{"compound": "Li3BiF6", "space_group": "No. 31", "method": "HSE06 hybrid DFT", "calculated energy band gap [eV]": 6.45}